a mean-field microkinetic model on rev-vdW-DF2 (worse than guessing on published processes) predicts that thermal ALD of Al3Ta on Al-terminated Al3Ta(110) from Ta((CH3)3CN)(N(CH3)2)3, then Al(N(CH3)2)3, then H2 (doses: 10 Pa for 2 s then 100 Pa for 10 s then 100 Pa for 10 s, with 5 s purges) (remark: this model missed its lab check; growth from the precursor alone may be false; the model has no sink for the precursor's carbon, so any that stays limits growth; saturation is unsure, as dense layers rebuild the surface; no growth of Al3Ta, with solid AlN favoured; that may be false, as this functional puts deposition too far uphill; not yet steady) has a net Al gain per ALD cycle at a substrate temperature of 200 °C of 0.00 atoms/nm², a net Ta gain per ALD cycle at a substrate temperature of 200 °C of 0.00 atoms/nm², a net Al gain per ALD cycle at a substrate temperature of 300 °C of 0.22 atoms/nm² and a net Ta gain per ALD cycle at a substrate temperature of 300 °C of 0.022 atoms/nm².